First-principles data

* monoclinic hafnium oxide, interstitial Mo, net magnetization 2 μB (q = +4), 1 μB (q = +3): DFT (r2SCAN) (remark: the spin is unsure; an unsure charge correction; such energies were too low in their lab check) vertical emission energy if radiative (electron capture at charge +4) 2.51 eV, vertical photoionization energy (electron release from charge +3) 4.07 eV